First-principles data

Within r2SCAN+rVV10, V₂NiSe₆ [C2/m] is found to have a density of 5.899 g/cm³, a mean distance to the nearest neighbour of 2.391 Å, a lattice constant a of 12.42 Å, a lattice constant b of 3.224 Å, a lattice constant c of 10.09 Å and a β of the conventional cell of 117.8 °. Within rSCAN, PdNi7Si8 [Cm] is found to have a density of states within about 0.4 eV of the Fermi level of 0.274 states/eV per atom. Within MEAM (force field), Fe₁₅Pt [Pm-3m] is found to have a volume of 11.9 Å³/atom. Within TASK, CrAu2 [Pnma] (at 3 GPa) is found to have a density of states within about 0.4 eV of the Fermi level of 0.399 states/eV per atom and a largest spin moment on one atom of 4.009 μB. rock salt nickel oxide (spin-unpolarized) was studied in DFT (LDA), where its density of states within about 0.4 eV of the Fermi level equals 0.974 states/eV per atom. AuPd₃Fe [Cmcm] was studied in DFT-PBEsol (remark: without LO-TO splitting), where its highest zone-center phonon equals 216 cm-1. ordered Cs₀.₅Rb₀.₅O [C2/c] was studied in SevenNet-l3i5 (machine-learned potential), where its volume equals 24.9 Å³/atom. Within LAK, Al₃NiPt₂ [P-4m2] is found to have a density of states within about 0.2 eV of the Fermi level of 0.477 states/eV per atom. In₂Se₅ [Cc] (-3% [100] uniaxial strain, lateral dimensions fixed) was studied in r2SCANh, where its calculated smallest direct gap equals 2.159 eV. CrPTe3 [C2/m] (+2% biaxial strain in the (001) plane) was studied in hybrid DFT (HSE06), where its largest spin moment on one atom equals 3.309 μB. ZrTeFI [Pm] was studied in HSE06+D3, where its volume equals 25.4 Å³/atom. Within DFT (r2SCAN), Al₅Cu₂NiCoRu [Amm2] is found to have a magnetic moment of 0.05 μB/atom. C₆H₁₃ClN₂ [Cmc2₁] was studied in DFT (LDA), where its calculated smallest direct gap equals 4.442 eV. germanium carbide (GeC) [P3m1] was studied in rev-vdW-DF2, where its density of states within about 0.2 eV of the Fermi level equals 0.194 states/eV per atom. Nb4WB6 [Cmmm] was studied in PET-OMat-S (machine-learned potential), where its bulk modulus equals 266 GPa. Ba2Ag2ZnO2S2 [I4/mmm] was studied in DFT-PBEsol, where its volume equals 18.2 Å³/atom.